First-principles data

Calculations on Mg$_{6}$Ni(001) surface in #2 (no spin) with r2SCAN yield a γ$_{surf}$ of 0.82 J m-2.

Calculations on Ti$_{2}$ZnO(150) surface in #63 with r2SCAN yield a γ$_{surf}$ of 1.46 J m-2.